We ran hybrid DFT (HSE06) on In4Cu4BiSb3 (P-43m) (remark: without LO-TO splitting) and found that its top optical phonon is 150 cm⁻¹.